Calculated properties

Calculations on the (110) surface of Mn2Fe3Pd3Ni2 (P4mm) (5.7 Å thick) with HSEsol (remark: not the ground state) yield a computed bandgap energy of 0.00 eV.
Calculations on Y5Ge3 (P63/mcm) with DFT (PBEsol) yield a D(E) averaged from about 0.4 eV below to about 0.4 eV above EF of 0.637 states/eV per atom.
Calculations on neutral interstitial I (I_i) in Sr2TlInI6 (R3) (30-atom simulation cell) with r2SCAN meta-GGA yield a M_tot per cell of 0.996 μ_B and a max. atomic spin moment ms of 0.298 μ_B.
Calculations on the (001) surface of RhAs2 (P21/c) (11.2 Å thick) with HSE06 hybrid DFT yield a computed bandgap energy of 0.00 eV. In the lab, bulk RhAs2 (P21/c) shows an optical gap of 1.15 eV (powder, 298 K, diffuse reflectance).
Calculations on LaCoSb2 (P4/nmm) with HISS yield a D(E) averaged from about 0.2 eV below to about 0.2 eV above EF of 0.258 states/eV per atom, a spin polarisation of the electronic states near the Fermi level of 7.04 % and a max. atomic spin moment ms of 1.933 μ_B.
With HSE06 hybrid DFT, we obtain for neutral interstitial Te (Te_i) in SrLaAgS2Te (Cmcm) (36-site supercell, all Δμ = 0 relative to the elemental phases) (remark: doubtful: it includes the strain energy of another functional's geometry) a formation energy of 1.01 eV.
With AM05, we obtain for substitutional Co on the Ni site (Co_Ni) in VNi (P4/nmm) (on 1 of 16 sublattice sites) (remark: doubtful: it includes the strain energy of another functional's geometry) a substitutional energy of 0.06 eV.
With HSE06 hybrid DFT, we obtain for the (110) surface of TlCuHfS3 (Cmcm) (10.6 Å film) a computed minimum direct band gap of 1.996 eV.
With r2SCAN meta-GGA, we obtain for substitutional Bi on the Te site (Bi_Te) (site 3 of 4) in TiMo3Te8 (Pmm2) (on 1 of 16 sublattice sites) a D(E) averaged from about 0.4 eV below to about 0.4 eV above EF of 0.387 states/eV per atom.
Calculations on a neutral Co vacancy in Sc4IrCo2 (R-3m) (28-atom cell, from the pure elements) with r²SCAN+rVV10 yield a formation energy of 0.52 eV.
Calculations on the (110) surface of Ti3WRu2 (P4/mmm) (8.7 Å thick) with DFT (PBEsol) yield a surface energy σ of 2.87 J m⁻².
Calculations on EuMg2Sb2 (P-3m1) with HSE06 hybrid DFT yield a D(E) averaged from about 0.4 eV below to about 0.4 eV above EF of 0.008 states/eV per atom and a max. atomic spin moment ms of 6.983 μ_B.
With r2SCAN meta-GGA, we obtain for the (11-20) surface of KBiSSe (R3m) (8.3 Å thick) an electron affinity χ of 2.38 eV.
Calculations on NbRhAu (I4mm) with DFT (PBEsol) (remark: without LO-TO splitting) yield a highest phonon wavenumber at q = 0 (without LO–TO splitting) of 204 1/cm.
Calculations on Mo2Zn9Al3 (P-3m1) with HISS yield a D(E) averaged from about 0.4 eV below to about 0.4 eV above EF of 0.221 states/eV per atom.
With r²SCAN+SOC, we obtain for substitutional Mg on the Nb site (Mg_Nb) in Nb2GaC MAX phase (on 1 of 16 sublattice sites) a D(E) averaged from about 0.4 eV below to about 0.4 eV above EF of 0.363 states/eV per atom.